Calculated properties

## C5H4N2O5Sr (space group P21/c)
r2SCAN+rVV10 results
shortest O–H distance: 0.98 Å
shortest N–H distance: 1.03 Å
shortest C–H distance: 1.08 Å
shortest C–O distance: 1.25 Å
d_NN(N–N): 1.33 Å
shortest C–N distance: 1.35 Å

## GeTeCl₂ (space group Pnna)
r2SCAN+rVV10 results
shortest Ge–Cl distance: 2.16 Å
shortest Ge–Te distance: 2.57 Å

## Fr₂PuCl₆ (space group P3̄m1)
r2SCAN+rVV10 results
shortest Pu–Cl distance: 2.60 Å
shortest Fr–Cl distance: 3.69 Å

## BaNbO(IO₃)₅ (space group Cc)
r2SCAN meta-GGA results
shortest Nb–O distance: 1.74 Å
shortest I–O distance: 1.78 Å
shortest Ba–O distance: 2.62 Å

## Na2HfTeO6 (space group R-3)
r2SCAN meta-GGA results
shortest Te–O distance: 1.91 Å
shortest Hf–O distance: 2.06 Å
shortest Na–O distance: 2.36 Å

## RbMg₂TlBi₂ (space group P4mm)
r2SCAN+rVV10 results
shortest Mg–Bi distance: 2.95 Å
shortest Tl–Bi distance: 3.56 Å
shortest Rb–Bi distance: 3.62 Å

## ScRh₈ (space group I4/mmm)
r2SCAN meta-GGA results
d_NN(Rh–Rh): 2.66 Å
shortest Sc–Rh distance: 2.73 Å

## CsAuO₂ (space group Cmcm)
r2SCAN meta-GGA results
shortest Au–O distance: 2.01 Å
shortest Cs–O distance: 2.98 Å

## ThMnPN (space group P4/nmm)
r2SCAN meta-GGA results
shortest Th–N distance: 2.33 Å
shortest Mn–P distance: 2.44 Å

## K4Ti4OBr12 (space group C2/m)
r2SCAN+U+rVV10 results
shortest Ti–O distance: 2.04 Å
shortest Ti–Br distance: 2.60 Å
shortest K–Br distance: 3.26 Å

## KLi₂LaSb₂ (space group P3̄m1)
r2SCAN+rVV10 results
shortest Li–Sb distance: 2.76 Å
shortest La–Sb distance: 3.33 Å
shortest K–Li distance: 3.53 Å

## W₂As₃ (space group P2₁/m)
r2SCAN meta-GGA results
shortest W–As distance: 2.51 Å

## Fr2TlBr3 (space group C2/m)
r2SCAN+rVV10 results
shortest Tl–Br distance: 3.36 Å
shortest Fr–Br distance: 3.55 Å

## Li₃PaU₂Se₆ (space group C2/m)
r2SCAN meta-GGA results
shortest Li–Se distance: 2.82 Å
shortest Pa–Se distance: 2.90 Å
shortest U–Se distance: 2.94 Å

## CoPt₂Zn (space group I4/mmm)
r2SCAN meta-GGA results
shortest Co–Pt distance: 2.66 Å
shortest Pt–Zn distance: 2.66 Å

## Ca₃Ag₃In₈ (space group Immm)
r2SCAN meta-GGA results
shortest Ag–In distance: 2.87 Å
d_NN(In–In): 2.88 Å
shortest Ca–Ag distance: 3.25 Å
shortest Ca–In distance: 3.38 Å

## BaRuIrSi₂ (space group I4̄m2)
r2SCAN meta-GGA results
shortest Ir–Si distance: 2.36 Å
shortest Ru–Si distance: 2.36 Å
shortest Ba–Si distance: 3.48 Å

## HfZrTiNi₃PdAs₄ (space group Pm)
r2SCAN meta-GGA results
shortest Ni–As distance: 2.38 Å
shortest Pd–As distance: 2.47 Å
shortest Ti–As distance: 2.49 Å
shortest Hf–As distance: 2.69 Å
shortest Zr–As distance: 2.74 Å

## Mn₅Rh₆Zn (space group Immm)
r2SCAN meta-GGA results
shortest Mn–Rh distance: 2.61 Å
shortest Rh–Zn distance: 2.61 Å

## Na₂InF₅ (space group Cmcm)
r2SCAN meta-GGA results
shortest In–F distance: 2.03 Å
shortest Na–F distance: 2.20 Å

## Bi₂MnTiO₆ (space group R3)
r2SCAN+U results
shortest Ti–O distance: 1.89 Å
shortest Mn–O distance: 2.09 Å
shortest Bi–O distance: 2.23 Å

## ZrNiAs (space group P6̄m2)
r2SCAN meta-GGA results
shortest Ni–As distance: 2.25 Å
shortest Zr–Ni distance: 2.90 Å

## YRh₃Si₂ (space group P6/mmm)
r2SCAN meta-GGA results
shortest Rh–Si distance: 2.41 Å
shortest Y–Si distance: 3.17 Å

## NiRh₃Ga₂ (space group P4/mmm)
r2SCAN meta-GGA results
shortest Rh–Ga distance: 2.55 Å
shortest Ni–Rh distance: 2.57 Å